DFT results

Q: What does harmonic transition-state theory on RPBE//rev-vdW-DF2 give for the reaction Ru(cymene)(chd)* → Ru(chd)* + cymene* on Ru(10-15) (chd: 1,3-cyclohexadiene, cymene: p-cymene) (remark: an adsorbate's ring lies on the surface, and has nearly left its metal; the barrier may be too low, as DFT didn't follow the whole path)?
A: The log10(k$_{f}$/s⁻¹) at 200 °C is 4.8, the log10(k$_{f}$/s⁻¹) at 300 °C is 6.2 and the log10(k$_{f}$/s⁻¹) at 400 °C is 7.2.